Within r²SCAN, cubic ordered RbCl0.25Br0.75 (Pm-3m) (under uniaxial strain of +2.4% in the [110] direction) is found to have an E_strained − E_unstrained of 0.986 meV per atom and a tension-positive uniaxial stress of 0.330 GPa.